Crystal  System  Functional  Remark  ⁷¹Ga quadrupole coupling constant (C_Q) [MHz]
amorphous InGaZnO4 quenched at 270 K/ps  Ga atom (bonded to 4 O; 2.55 Å from the defect) at interstitial H (charge -1; as a hydroxyl; nearest metals Zn at 2.4 Å, Ga at 2.4 Å, Ga at 2.5 Å, In at 2.7 Å and Zn at 2.7 Å)  LAK on r2SCAN geometries  such values missed their lab check; a learned potential made the glass; the structure isn't a minimum in HSE06; it may ionize in a larger cell; metals trap two of the electrons, and in HSE06 such forms are almost never as stable as charge +1  16.8